When Li2MgHfNb2W3O18 [P3] is calculated with r²SCAN, the static εr is 33.0.